Computed values

At the PBE0-D3(BJ)/SMD//B3LYP-D4 level, the aqueous cleavage of the Si-N bond of SiF3-NHSiH3 (a cluster model of silicon nitride) by water (helped by ethylenediamine) (3 further explicit waters, etchant at 1 mol/L, associative path) (remark: this method missed its lab check; the change with temperature is unreliable; another path, with a much lower barrier, may be taken instead; ωB97M-V's Si-N barriers are far below those from measured etch rates) shows a log10 of the Eyring rate per bond in s⁻¹ (80 °C, 1 mol/L of etchant) of 6.8.
According to binary-encounter-Bethe (BEB) theory on Hartree-Fock orbitals with an ωB97M-V threshold, gaseous GaF3 (name: gallium trifluoride) (remark: not checked against measurements; its ionization threshold is unsure) has an electron energy at the peak of the ionization cross section of 127 eV.
According to RPBE//rev-vdW-DF2, AlF* on Al-terminated Al$_{3}$Ta(110) (remark: the same calculation in rev-vdW-DF2 missed its lab check) has an adsorption energy (negative if bound) of -1.17 eV and a formation energy (against Al(s), HF(g) and H2(g)) of -1.12 eV.
At the HSE06 ΔSCF level, a Si atom (bonded to 1 H at 1.79 Å and 3 C at 1.84 to 1.85 Å; bonded to the added H; 5.9 Å into the 4H-SiC from the interface at the Si face (0001) of 4H-SiC) at interstitial H (charge +1; 4.5 Å into the 4H-SiC from the interface at the Si face (0001) of 4H-SiC) in a stack of SiO$_{2}$/4H-SiC structure (polar faces) after nitridation (remark: atoms' shifts narrowly missed their lab check; one small model of the interface; the frozen core made Si's shifts 12% too large in test molecules) shows a core-level Si 2p binding-energy shift (relative to the mean line inside the 4H-SiC without the defect) of 1.12 eV.
At the hybrid DFT (HSE06) level, Ir on Zr's site in ZrO2 in Pca21 shows an emission width at 300 K (electron capture at charge 0) of 0.66 eV.
At the HSE06 ΔSCF level, a Si atom (bonded to 2 O at 1.63 Å, 1 S at 2.12 Å and 1 Si at 2.31 Å; bonded to the added S; 0.1 Å into the Si from the interface) at a regular Si-Si bond with added S (charge 0; 1.5 Å into the Si from the interface) in a stack of structural model 3 of SiO$_{2}$ on (001)-oriented Si (remark: atoms' shifts narrowly missed their lab check; one small model of the interface; the frozen core made Si's shifts 12% too large in test molecules) shows a core-level Si 2p binding-energy shift (relative to the same atom without the defect) of 0.71 eV.
At the B2GP-PLYP-D3(BJ)//ωB97X-D3(BJ) level, the gas-phase dissociation InMe(NH2)2 → InMe(NH2) + NH2 (remark: not checked against measurements) shows a bond dissociation energy at 0 K of 3.11 eV.
At the PBE0-D3(BJ)/SMD//B3LYP-D4 level, H$_{3}$PO$_{4}$-induced splitting of SiF$_{3}$-OSi(OH)F$_{2}$ (SiO$_{2}$ model cluster) at its Si–O bond under aqueous conditions (1 M etchant, 3 more waters treated explicitly, associative channel) (remark: this method missed its lab check) shows a Gibbs energy barrier at 25 °C (largest rise from the reactants or any minimum reached first) of 52.5 kJ/mol and a log10 of the Eyring rate per bond in s⁻¹ (25 °C, 1 mol/L of etchant) of 3.6.
According to r2SCAN+rVV10, a full inhibitor layer of 2,2,6,6-tetramethyl-3,5-heptanedione (enol) (bound by Hthd + OH* → C11H19O2* + H2O) on a-Al$_{2}$O$_{3}$ with an OH site density of 7.2 sites/nm² (1.11 nm² periodic slab, molecular surface concentration 1.8 nm⁻²) (remark: this method missed its lab check on layers' densities and losses; one patch of a glass that a learned potential made; the slab has a lower form) has a mean reaction energy per molecule of -0.86 eV and a reaction energy of putting back the most weakly held molecule of -0.84 eV.
According to optB86b-vdW, few-layer MoS$_{2}$ (N = 4) with AbA BaB AbA BaB stacking order (stacking order: bottom → top, anions: uppercase) (remark: not checked against measurements) has a valence band maximum relative to the vacuum above of -5.544 eV and a conduction band minimum relative to the vacuum above of -4.530 eV.
At the rev-vdW-DF2//r2SCAN+rVV10 level, the reaction SiH2Cl* → SiHCl* + H* (decomposition of an adsorbed fragment; the group's H moves to a surface Si atom that is two bonds from its site, and its Si atom bonds to a surface Si atom that is two bonds from its site) at the two atoms of one dimer (Si-SiH2Cl and Si-Cl) on otherwise clean Si(001)-2×1 at ε∥ = −3.0% (surface supercell of 2.22 nm²) (remark: r2SCAN+rVV10 missed its lab check on barriers; a state with two lone dangling bonds may have a lower, spin-polarized form; the saddle may be that of another motion) shows an activation barrier of 1.03 eV and a reverse barrier of 1.43 eV.
According to LAK, substitutional O_N in a TiN(111)/o-Hf$_{0.5}$Zr$_{0.5}$O$_{2}$/TiN(111) stack (within the electrode, d = 3.5 Å from interface 1, site with 6 Ti bonds, 6.3×10¹³ cm^-2) (remark: one site in one model; not checked against measurements) has a formation energy at the electrode's Fermi level (against O2 molecules and N2 molecules) of -1.82 eV.
At the transition-state theory on rev-vdW-DF2//r2SCAN+rVV10 level, MoCl5 adsorbed on a full inhibitor layer of aniline (bound by aniline → C6H6N* + H*; 4.5 per nm²) on bare C54 TiSi$_{2}$(001) surface (supercell area of 1.57 nm²) (remark: not checked against measurements; the adsorbed precursor is ionized, so this holds only at about one per cell; the slab has a lower form; with estimated vibrations) shows a Arrhenius activation energy of molecular desorption (400 °C) of 0.67 eV, a log10 of the rate constant of molecular desorption in s⁻¹ (250 °C) of 10.4, a log10 of the rate constant of molecular desorption in s⁻¹ (400 °C) of 11.9 and a log10 of the rate constant of molecular desorption in s⁻¹ (550 °C) of 12.7.
At the LAK ΔSCF on r2SCAN geometries level, a Zn atom (with a share of the trapped electrons; neighbours O at 1.95, 1.97 and 2.02 Å; nearest metal Ga at 2.54 Å; 1.49 Å from the defect) at an O vacancy (charge 0; the missing O was bonded to 1 In, 1 Ga and 2 Zn; nearest metals Ga at 1.5 Å, Zn at 1.5 Å, In at 2.2 Å, Zn at 2.5 Å and Zn at 3.6 Å) in a-InGaZnO$_{4}$ (cooling rate 3 K/ps) (remark: not checked against measurements; a learned potential made the glass) shows a core-level Zn 2p binding-energy shift (relative to its element's mean in the defect-free film) of -0.06 eV.
According to r2SCAN molecular dynamics, one impact of a neutral 15 eV He atom on pristine W(100) (target at 0 K, bombarded at normal incidence, line of incidence 1.45 Å from W in the surface plane and 1.35 Å from W 1.5 Å beneath it, depth zero at the highest host atom, negative on the vacuum side) (remark: one trajectory, not a mean) has a kinetic energy of the slab (at 0.5 fs) of 0.00 eV, a kinetic energy of the slab (at 2.9 fs) of 0.00 eV, a kinetic energy of the slab (at 5.3 fs) of 0.00 eV, a kinetic energy of the slab (at 7.8 fs) of 0.00 eV, a kinetic energy of the slab (at 10.4 fs) of 0.01 eV and a kinetic energy of the slab (at 13.2 fs) of 0.03 eV.
At the rev-vdW-DF2 level, Mo(NtBu)2(NMe2)2 adsorbed on TiN(111), with a full layer of O in the places of the next N, and H on one O in three (coverage 0.62 per nm², intact) (remark: not checked against measurements; an idealized termination; at best metastable, as a reacted form is lower in r2SCAN+rVV10) shows an adsorption energy (negative if bound) of -0.83 eV.
According to CCSD(T)//PBE0-D3(BJ), the gas-phase reaction BH2Ph → BH + C6H6 (remark: not checked against measurements) has an activation enthalpy at 298 K (one step) of 407.3 kJ/mol.
According to LAK + Landauer transport, Ag at the Σ3 (111) symmetric tilt boundary about [1$\bar{1}$0] in bcc Mo (on Mo sites, solute coverage 2.91 atoms/nm²) (remark: the same calculation in r2SCAN missed its lab check on pure metals' clean boundaries; may not be converged) has a specific resistance added to the clean boundary's of 0.279 fΩ m², a specific resistance of 1.09 fΩ m², a mean electron reflection probability of 55.8 % and a Landauer conductance per area of 0.5136 ×10¹⁵ S/m².
According to DFT (r2SCAN), an O atom (bonded to 4 In at 2.12 to 2.28 Å) in amorphous indium-gallium oxide (2:1 In:Ga) (undefected host, quenched structure no. 1) (remark: such values missed their lab check; a learned potential made the glass) has a quadrupole coupling C_Q of ¹⁷O of 1.54 MHz and a field-gradient asymmetry η of 0.70.
At the one-shot HSE06 on r2SCAN+rVV10 orbitals and geometries level, a vacuum-separated HfO$_{2}$ (011) slab containing 8 cation planes and constructed from the non-centrosymmetric orthorhombic structure (space group Pca2_1) (polarization along c, 1 OH⁻ adsorbed on the positive surface and 1 H⁺ on the negative surface per 37 Å² cell) (remark: not checked against measurements; sensitive to the arrangement of H; the k-mesh can miss a band edge) shows an ionisation energy (polarization's positive face) of 7.72 eV, an ionisation energy (polarization's negative face) of 6.40 eV, an electron affinity (polarization's positive face) of 2.55 eV, an electron affinity (polarization's negative face) of 1.23 eV and a computed band gap (counting any surface states) of 5.16 eV.
According to PBEsol ΔSCF on r2SCAN+rVV10 geometries, a C atom (in CH3; bonded to 3 H, and to Al of the surface) of reacted SiHMe3 (split into C2H7Si (on Al and N) and CH3 (on Al)) on clean (10$\bar{1}$0) surface of AlN (adsorbed at a surface density of 1.08 × 10¹⁴ per cm²) (remark: its lab check passed, but had no case like this; other products may be lower) has a core-level C 1s binding energy (from the vacuum level of the adsorbate-free surface, calibrated to one measured line) of 288.08 eV.
According to rev-vdW-DF2, a (110)-oriented tetragonal zirconium trialuminide surface in No. 139 (outer planes as cut: Al4/Al2Zr2/Al4/Al2Zr2 at depths of 0.0/1.4/2.8/4.3 Å, axes: 4.0 × 4.0 × 17.3 Å) (remark: not checked against measurements) has a work function of 4.23 eV. In experiments on ZrAl3 (phase not stated), the work function is 3.31 eV (1400 K, approximate).
At the LC-ωPBE-D3(BJ)/SMD//B3LYP-D4 level, the water-induced splitting of the Si–N linkage of Si(NH$_{2}$)F$_{2}$-NHSiH$_{3}$ (a molecular model of silicon nitride) in aqueous media (alternative associative route rather than the lowest found, in neat water with 3 additional explicit waters) (remark: this method missed its lab check; the vibrations don't confirm a saddle; ωB97M-V's Si-N barriers are far below those from measured etch rates) shows a Gibbs energy barrier at 25 °C (largest rise from the reactants or any minimum reached first) of 68.5 kJ/mol.
According to r2SCAN+rVV10, layered hexagonal ZnO alloyed with Mg (50% of the cation sublattice), flat layers imposed (wz (0001) in-plane lattice, ε$_{∥}$ = 0%, 1 SQS, Zn$_{24}$Mg$_{24}$O$_{48}$) has a mean Bader charge of Zn of 1.29 e, a mean Bader charge of Mg of 1.74 e and a mean Bader charge of O of -1.51 e.